Computed values

C on Bi's site in La3Au3Bi4 (I-43d) was studied in r2SCAN+rVV10 with HSE06 band edges, where its (+/0) CTL above the VBM equals 0.17 eV, its (+/0) CTL below the CBM equals 0.60 eV, its (0/-) CTL above the VBM equals 0.20 eV and its (0/-) CTL below the CBM equals 0.57 eV.
W substituting for In complexed with a Zn-on-Ga antisite defect in InGaZnO4 (P2/m, monoclinic) (an ordered alloy) was studied in HSE06, where its (2+/+) CTL above the VBM equals 2.36 eV, its (2+/+) CTL below the CBM equals 0.62 eV, its (+/0) CTL above the VBM equals 2.90 eV and its (+/0) CTL below the CBM equals 0.08 eV.
A disordered solid solution of CaCu3Mn3TiO12 (Im-3, cubic) was studied in HSE06, where its computed Eg equals 1.45 eV.
Within r2SCAN+rVV10, a neutral Te vacancy in rock salt HoTe (Fm-3m, cubic) (Te-rich) is found to have an unrelaxed defect formation energy of 4.02 eV.
Within r2SCAN, TiNb4S8(0001) surface (P6_3/mmc, hexagonal) (Ti-terminated, with 4 S beneath) is found to have a workfunction of 2.17 eV.
Within r2SCAN, a neutral Ag vacancy in Hf2Ag (I4/mmm, tetragonal) (Ag-rich) is found to have an E_form of 1.57 eV.
Within r2SCAN+rVV10 with HSE06 band edges, a Ge vacancy in Cu2CdGeTe2Se2 (C2, monoclinic) (remark: further charges may be stable) is found to have a (2+/0) CTL above the VBM of 0.38 eV and a (2+/0) CTL below the CBM of 0.40 eV.
YInO3(100) surface (Pnma, orthorhombic) (terminated by 2 O, with YO beneath, from the bulk band edges) was studied in HSE06, where its electron affinity (EA) equals 2.54 eV.
Within r2SCAN+rVV10 with HSE06 band edges, P substituting for S in CsPrS2 (R-3m, rhombohedral) (remark: further charges may be stable) is found to have an emission linewidth at 300 K for electron capture by the 0 charge state of 0.41 eV.
Within r2SCAN with HSE06 band edges, Gd substituting for Hf in ordered Hf0.75Ti0.25O2 (P-1, triclinic) (site 2i at 0.22 0.29 0.48) is found to have a N_unpaired (excluding 4f, q = 0) of 1 and a N_unpaired (excluding 4f, q = -1) of 0.00.
Cu3VO4 (I-42m, tetragonal) was studied in r2SCAN, where its formation energy equals -1.34 eV atom⁻¹.
Within r2SCAN+rVV10 with HSE06 band edges, Sb vacancy in Tl3SbS3 (R3m) (remark: further charges may be stable) is found to have a (2+/+) CTL above the VBM of 0.26 eV, a (2+/+) CTL below the CBM of 1.68 eV, a (+/-) CTL above the VBM of 0.96 eV, a (+/-) CTL below the CBM of 0.97 eV, a (-/3-) CTL above the VBM of 1.32 eV and a (-/3-) CTL below the CBM of 0.61 eV.